Computed values

* EtNH2 adsorbed on bare Ir(111), not dissociated, surface concentration 0.98E14 cm-2: r2SCAN+rVV10 closest bonding distance of adsorbate N to surface Ir 2.14 Å, largest Δd(C-N) on adsorption 0.018 Å